First-principles data

DFT (PBE) run on rock-salt niobium monocarbide finished: ρ = 7.72 g cm⁻³, crystal binding energy relative to isolated atoms = 7.97 eV/atom, D(E_F) = 0.37 per eV per atom [experiment: density 7.8 g/cm³ (fcc, pyrolytic deposit), cohesive energy 8.16 eV per atom (NaCl type)]
r2SCAN meta-GGA run on LuPaO4 [R-3m] finished: ρ = 10.23 g cm⁻³, energy relative to the most stable decomposition products = 16 meV/atom, crystal binding energy relative to isolated atoms = 7.60 eV/atom
r2SCAN meta-GGA run on Ga2Ge2Se [I41/amd, #141] finished: ρ = 5.09 g cm⁻³, energy relative to the most stable decomposition products = 18 meV/atom, crystal binding energy relative to isolated atoms = 3.46 eV/atom, D(E_F) = 0.01 per eV per atom
DFT (PBE) run on TaNi8 [I4/mmm, #139] finished: ρ = 10.41 g cm⁻³, energy relative to the most stable decomposition products = -4 meV/atom, crystal binding energy relative to isolated atoms = 5.30 eV/atom, D(E_F) = 1.28 per eV per atom
r2SCAN+rVV10 run on InTaCl6 [C2/c, #15] finished: ρ = 4.09 g cm⁻³, energy relative to the most stable decomposition products = 9 meV/atom, crystal binding energy relative to isolated atoms = 3.89 eV/atom
r2SCAN+U run on LiCr2F6 [Cccm, #66] finished: ρ = 3.21 g cm⁻³, energy relative to the most stable decomposition products = 97 meV/atom
r2SCAN+D4 run on Cu2Sb2Si2O11 [C2/m] finished: ρ = 3.94 g cm⁻³, energy relative to the most stable decomposition products = 123 meV/atom
vdW-DF-cx run on copper niobium selenide [P-42m, #111] finished: ρ = 5.89 g cm⁻³
r2SCAN meta-GGA run on Mn6FeAlSi2 [I4/m, #87] finished: ρ = 6.39 g cm⁻³, crystal binding energy relative to isolated atoms = 3.94 eV/atom, D(E_F) = 0.27 per eV per atom
r2SCAN+U run on Zn4FeO5 [Aem2, #39] finished: ρ = 5.32 g cm⁻³, energy relative to the most stable decomposition products = 66 meV/atom
r2SCAN meta-GGA run on Li2GeF6 [P-31m] finished: ρ = 3.85 g cm⁻³, crystal binding energy relative to isolated atoms = 4.32 eV/atom
r2SCAN+rVV10 run on cupric chloride [I41/a, #88] finished: ρ = 3.56 g cm⁻³, energy relative to the most stable decomposition products = 23 meV/atom, crystal binding energy relative to isolated atoms = 3.03 eV/atom [experiment: CuCl2 (C2/m): density 3.44 g/cm³, cohesive energy 2.781 eV per atom (298 K)]
r2SCAN+U run on CrTiCl6 [R3, #146] finished: ρ = 2.62 g cm⁻³, energy relative to the most stable decomposition products = 3 meV/atom
r2SCAN+D3 run on MgVO2(OH)2 [Cc, #9] finished: ρ = 3.63 g cm⁻³, energy relative to the most stable decomposition products = 4 meV/atom
r2SCAN+U run on NiV2Te2O10 [P-1, #2] finished: ρ = 5.35 g cm⁻³
r2SCAN meta-GGA run on CsCoFeO4 [P312, #149] finished: ρ = 4.09 g cm⁻³, crystal binding energy relative to isolated atoms = 4.60 eV/atom
r2SCAN meta-GGA run on Nb4N5 [I4/m, #87] finished: ρ = 7.24 g cm⁻³, energy relative to the most stable decomposition products = 26 meV/atom, crystal binding energy relative to isolated atoms = 6.75 eV/atom, D(E_F) = 0.20 per eV per atom
r2SCAN meta-GGA run on ScTiBN [Cmcm, #63] finished: ρ = 4.42 g cm⁻³, energy relative to the most stable decomposition products = 19 meV/atom, crystal binding energy relative to isolated atoms = 6.44 eV/atom, D(E_F) = 0.29 per eV per atom
DFT (PBE) run on BeB5P3 [P-43m, #215] finished: ρ = 2.86 g cm⁻³, energy relative to the most stable decomposition products = 359 meV/atom, crystal binding energy relative to isolated atoms = 5.03 eV/atom
r2SCAN meta-GGA run on LiMgAuSn [F-43m, #216], no spin finished: ρ = 7.92 g cm⁻³, crystal binding energy relative to isolated atoms = 2.91 eV/atom, D(E_F) = 0.13 per eV per atom
r2SCAN meta-GGA run on SrBeSi [P-6m2, #187] finished: ρ = 3.20 g cm⁻³, energy relative to the most stable decomposition products = 47 meV/atom, crystal binding energy relative to isolated atoms = 3.74 eV/atom, D(E_F) = 0.32 per eV per atom
r2SCAN meta-GGA run on W2IrB2 [Immm, #71] finished: ρ = 17.09 g cm⁻³, energy relative to the most stable decomposition products = 56 meV/atom, crystal binding energy relative to isolated atoms = 7.41 eV/atom, D(E_F) = 0.36 per eV per atom
r2SCAN meta-GGA run on LiBaBr2Cl [Cmcm] finished: ρ = 4.03 g cm⁻³, energy relative to the most stable decomposition products = 48 meV/atom, crystal binding energy relative to isolated atoms = 3.83 eV/atom
r2SCAN meta-GGA run on Gd3B2N4 [Immm, #71] finished: ρ = 8.19 g cm⁻³, energy relative to the most stable decomposition products = 4 meV/atom, crystal binding energy relative to isolated atoms = 6.40 eV/atom, D(E_F) = 0.11 per eV per atom